When the band of the scissor of CH2 bonded to two C (mixed with the bend of CH bonded to two C and Ru; 2 modes per cell) at the reacting site after the step Ru(chd)(CO)3 → Ru(chd)(CO)2* + CO (chd = 1,3-cyclohexadiene) on hydroxylated α-Al2O3(0001), with 15.3 bridging OH per nm² (1.4 nm² cell) is calculated with r²SCAN+rVV10 (remark: such values missed their lab check in r2SCAN+rVV10; the product may have lower forms), the harmonic wavenumber (intensity-weighted mean) is 1488 cm-1 and the harmonic wavenumber with D in place of H is 1089 cm-1.